Crystal, Space group, System, Functional, Result
ScInN2, P3m1, -, DFT-PBE, cell volume per atom 15.2 A^3/atom
AlIn₂As₃ (010) surface, "Imm2, #44", slab thickness = 6.3 Å, WC, "calculated direct gap E_g,dir 0.901 eV"
Zn₃MgS₃Se, "R3m, #160", -, MS2, calculated largest E_g near the Fermi energy 2.071 eV; calculated occupied-unoccupied gap 2.071 eV
SnGeSeTe, Pmc21, "sheet, 1 layer", DFT (LDA), "calculated direct gap E_g,dir 0.923 eV"
W₂TiB₆, "R-3m, #166", "neutral W vacancy (V_W), 36-atom simulation cell", DFT-r2SCAN, electronic density of states near the Fermi level (within about 0.4 eV) 0.330 states/eV per atom
Al₂Sc₃N₅, "Immm, #71", -, MACE-MPA-0 (machine-learned potential), formation energy -1.56 eV per atom
Al₄NiPt₃, "R3, #146", "neutral B interstitial (Bᵢ), in-plane biaxial strain of -0.5%, (0001) orientation (pseudocubic {111}), 32-atom simulation cell, elemental phases as reference", MACE-MPA-0 (machine-learned potential), defect formation enthalpy ΔH_f 1.97 eV
MoNbSe₄, "P-6m2, #187", -, DFT-PBE, electronic density of states near the Fermi level (within about 0.4 eV) 0.391 states/eV per atom